r2SCAN gives a stack of amorphous HfO2 between W(110) electrodes with 6.2 extra O atoms/nm² (interface number 1) (remark: one small model of the interface; the same calculation in HSE06 failed its lab check on electron barriers) a hole barrier from the Fermi level to the oxide's VBM of 3.37 eV.
HSE06 gives a TaN(001)/a-Al2O3/TaN(001) stack (interface number 2) (remark: one small model of the interface; this method failed its lab check on electron barriers) a hole barrier from the Fermi level to the oxide's VBM of 4.52 eV.
LAK predicts that a TiN(001)/a-Ta2O5/TiN(001) stack (interface number 1) (remark: one small model of the interface; the same calculation in HSE06 failed its lab check on electron barriers) has a hole barrier from the Fermi level to the oxide's VBM of 3.52 eV.
r2SCAN gives a stack of monoclinic HfO2(001) between TiN(111) electrodes (interface number 1) (remark: one small model of the interface; the same calculation in HSE06 failed its lab check on electron barriers) a hole barrier from the Fermi level to the oxide's VBM of 4.09 eV.
HSE06 predicts that a stack of monoclinic HfO2(001) between TaN(001) electrodes (interface number 1) (remark: one small model of the interface; this method failed its lab check on electron barriers) has a hole barrier from the Fermi level to the oxide's VBM of 4.72 eV.
PBEsol gives a stack of monoclinic ZrO2(010) between TiN(001) electrodes with 5.5 more O per nm² (interface number 1) (remark: one small model of the interface; the same calculation in HSE06 failed its lab check on electron barriers) a hole barrier from the Fermi level to the oxide's VBM of 2.41 eV.
PBEsol predicts that a Ti3AlC(001)/a-HfO2/Ti3AlC(001) stack (interface number 1) (remark: one small model of the interface; the same calculation in HSE06 failed its lab check on electron barriers) has a hole barrier from the Fermi level to the oxide's VBM of 3.14 eV.
r2SCAN predicts that a stack of amorphous HfO2 and amorphous SiO2 between TiN(001) electrodes with 1.7 more O per nm² (interface 1 (with the amorphous HfO2)) (remark: one small model of the interface; the same calculation in HSE06 failed its lab check on electron barriers) has a hole barrier from the Fermi level to the oxide's VBM of 3.34 eV.